First-principles data

tetragonal Hg1 P2 Sr2 (I4/mmm)
functional: BLYP
wavenumber of the lowest-lying optical phonon at the Brillouin zone centre (negative if imaginary): 46.36 cm-1

monoclinic Au3 Bi1 Sb2 Sn6 (C2/m)
functional: r2SCAN+SOC
remark: doubtful: it includes the strain energy of another functional's geometry
mixing enthalpy with respect to R3̄m AuSn₂Sb and R3̄m AuSn₂Bi: 3.184 meV per atom

Cu3PS4 (Pmn21), -1.6% biaxial strain in the (001) plane
functional: r2SCAN+D4
average high-frequency dielectric constant: 8.693
mean long-wavelength refractive index: 2.948

MnAlSi (Pnma)
functional: r²SCAN
formation energy per atom: -0.27 eV per atom